First-principles data

crystal  case  method  remark  result
W_Ga + H near the interface of amorphous HfO2 on amorphous InGa3Zn2O8  depth in a-InGa3Zn2O8 = 4.0 Å, relative to interface 1  HISS  one site in one model; includes a wider rearrangement of the stack; not checked against measurements  ΔE_pass relative to H2 molecules, EF at mid-gap of a-InGa3Zn2O8 (negative = exothermic) -2.27 eV
pristine Mo(110)  inhibitor layer of imidazole (bound by imidazole → C3H3N2* + ½ H2), A = 1.54 nm² per cell  r2SCAN+rVV10  this method missed its lab check on layers' densities and losses  differential reaction energy per molecule between coverages of 3.9 and 4.6 nm⁻² -1.21 eV; differential reaction energy per molecule between coverages of 4.6 and 5.2 nm⁻² -1.24 eV; differential reaction energy per molecule between coverages of 5.2 and 5.9 nm⁻² -0.71 eV; differential reaction energy per molecule between coverages of 5.9 and 6.5 nm⁻² 0.24 eV